First-principles data

[LAK on r2SCAN geometries] a-InGaO (In:Ga = 1:1), O atom (bonded to 1 In and 2 Ga; 3.42 Å from the defect) (the higher in coupling of 2 such) at interstitial H (charge +1; as a hydroxyl; nearest metals In at 2.6 Å, In at 2.7 Å, In at 2.7 Å, In at 3.0 Å and Ga at 3.0 Å) (remark: such values missed their lab check; a learned potential made the glass; includes a lasting rearrangement of the glass): quadrupole coupling C_Q of ¹⁷O = 6.13 MHz
[PBEsol on rescaled r2SCAN geometries] Cu [Fm-3m], free-standing 1.86 nm thick (111) film, 9 atomic layers, with 9 N atoms/nm² adsorbed in an ordered layer on the top face, 300 K, current along [1-21] (remark: not checked against measurements): ballistic conductance per width (Fermi level shifted by -0.2 eV) = 21.8 G₀/nm, ballistic conductance per width (Fermi level shifted by -0.1 eV) = 21.7 G₀/nm, ballistic conductance per width (Fermi level shifted by +0.1 eV) = 20.9 G₀/nm, ballistic conductance per width (Fermi level shifted by +0.2 eV) = 20.4 G₀/nm
[DD-r2SCAN] β-Ga2O3, N_O, O site, CN = 3 (Ga), d_avg = 1.87 Å, M = 1 μB (q = +2), 0 μB (q = +1), metastable at q = +2 (remark: such barriers missed their lab check, and real ones can be far lower): classical capture barrier from the configuration-coordinate curves (electron capture at charge +2) = 1.81 eV
[rev-vdW-DF2] dissociation step *CCO → *CO + *C on the (10-15) facet of Ru (remark: not checked against measurements): reaction energy (each species adsorbed separately) = -0.47 eV
[r2SCAN meta-GGA] tin at the Σ13 (510)[001] symmetric tilt boundary of body-centered cubic Mo, substitutional at a Mo site 3.0 Å from the GB plane, one solute per 0.76 nm² (remark: this method missed its lab check): segregation energy from a substitutional site in bulk Mo (negative if bound) = 0.10 eV
[HSE06+rVV10 on r2SCAN+rVV10 geometries] Li single atom + 2 V_S (adjacent, both top layer) in free-standing 1H-MoS2 monolayer (remark: not checked against measurements): barrier to pass through the sheet from where it lands (from above) = 4.69 eV, barrier to pass through the sheet from where it lands (from below) = 4.61 eV
[LAK on r2SCAN geometries] amorphous Ga-Zn oxide (Ga:Zn = 1:2), Ga atom (neighbours O at 1.83, 1.83, 1.85 and 1.89 Å; nearest metal Zn at 2.84 Å; 3.99 Å from the defect) at an O vacancy (charge +1; the missing O was bonded to 4 Zn; nearest metals Zn at 1.8 Å, Zn at 2.4 Å, Zn at 2.5 Å, Zn at 2.5 Å and Ga at 3.2 Å) (remark: not checked against measurements; a learned potential made the glass; the isotropic part lacks core polarization; this form is never the stable one in HSE06): isotropic ⁶⁹Ga hyperfine coupling = 31.4 MHz, principal ⁶⁹Ga hyperfine value (smallest in size) = 30.0 MHz, principal ⁶⁹Ga hyperfine value (middle in size) = 30.2 MHz, principal ⁶⁹Ga hyperfine value (largest in size) = 34.0 MHz
[r2SCAN+rVV10//rev-vdW-DF2] cyclopentadienyl (Cp) adlayer on Al/Rh-terminated RhAl(110), slab area 1.01 × 10⁻¹⁴ cm² per cell (remark: not checked against measurements): mean formation energy per adsorbate (1.0 per nm², against CH4(g) and H2(g)) = 5.49 eV, mean formation energy per adsorbate (2.0 per nm², against CH4(g) and H2(g)) = 5.45 eV, mean formation energy per adsorbate (3.0 per nm², against CH4(g) and H2(g)) = 5.61 eV, mean formation energy per adsorbate (4.0 per nm², against CH4(g) and H2(g)) = 5.80 eV
[PBEsol ΔSCF on r2SCAN+rVV10 geometries] Ir(111) surface with a 1/4 ML (2×2) oxygen overlayer in fcc hollow sites, surface O atom (bonded to H, and to Si of the adsorbate; 2.0 Å above the adsorbate-free surface's top heavy atom) beside reacted SiH2I2 (split into HISi (on Ir and O), OH (with O from the slab, with no bond to the surface) and I (on Ir)), 0.98 nm⁻² coverage (remark: its lab check passed, but had no case like this; other products may be lower): core-level O 1s binding energy (from the Fermi level, calibrated to one measured line) = 531.51 eV
[rev-vdW-DF2] adlayer of dmap on Al-terminated θ-CuAl2(001), 1.46 nm² cell, dmap: 1-dimethylamino-2-propoxide: work function (2.7 per nm²) = 2.00 eV, mean Bader charge per adsorbate (2.7 per nm²) = -1.04 e, work function (3.4 per nm²) = 2.32 eV, mean Bader charge per adsorbate (3.4 per nm²) = -0.99 e, work function (4.1 per nm²) = 2.31 eV, mean Bader charge per adsorbate (4.1 per nm²) = -0.97 e
[rev-vdW-DF2] Ta(CH3O)2(NH) on N-terminated ε-TaN(10-11): shortest bond from adsorbate Ta to surface N = 2.12 Å, shortest bond from adsorbate Ta to surface Ta = 2.76 Å, shortest bond from adsorbate O to surface Ta = 2.14 Å, shortest bond from adsorbate N to surface Ta = 2.19 Å, longest Ta-O bond length within the adsorbate = 2.06 Å, longest C-O bond length within the adsorbate = 1.44 Å
[r2SCAN+rVV10 + spin-orbit coupling] Cl_Zr in free-standing monolayer β-ZrNCl (remark: the same atoms are lower as another defect; such values missed their lab check): transition level above valence band (+1/0) = 0.35 eV, transition level below conduction band (+1/0) = 1.85 eV, transition level relative to the vacuum level (+1/0) = -6.60 eV, transition level above valence band (0/-1) = 0.68 eV, transition level below conduction band (0/-1) = 1.51 eV, transition level relative to the vacuum level (0/-1) = -6.26 eV
[r2SCAN+rVV10] polar orthorhombic Hf0.5Zr0.5O2 doped with 6.25% Sc (cation-site basis) with both compensating (1.56%) and uncompensated (1.56%) vacancies on the O sites, unstressed, disorder represented by a single Hf15Zr15Sc2O62 quasirandom cell: mean Born effective charge of Sc = 3.99 e, mean Born effective charge of Hf = 5.24 e, mean Born effective charge of Zr = 5.18 e, mean Born effective charge of O = -2.65 e
[r2SCAN+rVV10] 4H-SiC(0001), with one H on each top Si atom, after adsorbing 2.0 O per nm², periodic surface cell, 0.98 nm² in area (remark: a rebuilt layer, which a real surface needn't reach; from a provisional projection; on the hexagonally stacked one of this polytype's two terraces): mean ICOHP of the intact back bonds to C before the modification (surface Si bonded to 1 O of the added atoms) = -7.02 eV, mean ICOHP of the intact back bonds to C after the modification (surface Si bonded to 1 O of the added atoms) = -7.28 eV
[transition-state theory on rev-vdW-DF2//r2SCAN+rVV10] SiO2(101) (α-cristobalite, 4.9 single SiOH/nm²), butanethiol adsorbed, 1.63 nm² of surface per supercell (remark: not checked against measurements): Arrhenius activation energy of molecular desorption (250 °C) = 0.53 eV, log10 of the rate constant of molecular desorption in s⁻¹ (150 °C) = 11.1, log10 of the rate constant of molecular desorption in s⁻¹ (250 °C) = 12.3
[r2SCAN+rVV10] one Ti adatom on free-standing monolayer 1H-MoS2 with two S vacancies, one per face at the closest possible separation, under 6% biaxial tensile strain, as adsorbed, periodic sheet model with 79 atoms: highest filled level relative to the vacuum (on the atom's side) = -5.58 eV, lowest empty level relative to the vacuum (on the atom's side) = -5.06 eV
[B2GP-PLYP-D3(BJ)//ωB97X-D3(BJ)] gas-phase dissociative ionization e⁻ + MgCp → Mg⁺ + Cp + 2 e⁻ (remark: not checked against measurements): thermochemical threshold energy at 0 K = 9.54 eV
[PBEsol on r2SCAN geometries] ZnO [P63mc], I2 stacking fault on (0001), under 2% compressive biaxial strain in the plane: step in an electron's potential energy across the fault (going towards the cation face) = -0.088 eV
[r2SCAN+rVV10] layered hexagonal GaN co-doped with 25 cat% Mg and 12.5 cat% Nb, held flat, unstressed, disorder represented by a single Ga30Mg12Nb6N48 quasirandom cell (remark: not checked against measurements): energy relative to the wurtzite phase = 206.3 meV per formula unit
[r2SCAN+rVV10] ML SnSe (structure type: SnS), at +2% biaxial strain, in a form with the cell's two metals shifted opposite ways, on the polar form's lattice (remark: not checked against measurements): energy relative to the polar form = 80.83 meV per 4-atom cell
[r2SCAN meta-GGA] fluorine interstitial defect in a-In-Zn-O, In/Zn = 5/1, Q = -1, fluoride ion, CN = 2, F–Zn/F–In distances 2.01/2.14 Å (remark: a learned potential made the glass): highest harmonic wavenumber of the defect's atoms, with the host held = 373 cm-1, Bader charge of that F = -0.81 e
[HSE06 + Boltzmann transport with a constant mean free path] LaZn2Al2 [I4/mmm], r2SCAN structure (remark: the same calculation in r2SCAN missed its lab check): apparent carrier density from the size of the mean Hall coefficient at 295 K = 1.02 ×10²² cm⁻³, Hall mobility at 295 K per nm of mean free path = 3.48 cm²/(V s)
[B2GP-PLYP-D3(BJ)//ωB97X-D3(BJ)] vapor-phase Se(NCO)2 splitting into neutral Se(NCO) and NCO fragments (remark: not checked against measurements): bond dissociation energy at 0 K = 2.55 eV
[r2SCAN + transition-state theory with r2SCAN vibrations] titanium silicide TiSi [Pnma, no. 62], 0.2 at% Si above stoichiometry (remark: this method missed its lab check on diffusion in compounds; leaves out a mechanism that could be faster; a lower path may exist): Arrhenius activation energy at 300 °C of the net-transport (not tracer) diffusivity of Si (along a) = 3.26 eV, log10 of the net-transport (not tracer) diffusivity of Si in cm²/s at 100 °C (along a) = -46.1, log10 of the net-transport (not tracer) diffusivity of Si in cm²/s at 300 °C (along a) = -30.8, log10 of the net-transport (not tracer) diffusivity of Si in cm²/s at 400 °C (along a) = -26.5, prefactor of the net-transport (not tracer) diffusivity of Si (along a) = 0.008 cm²/s, activation volume of the net-transport (not tracer) diffusivity of Si (along a) = 0.31 atomic volumes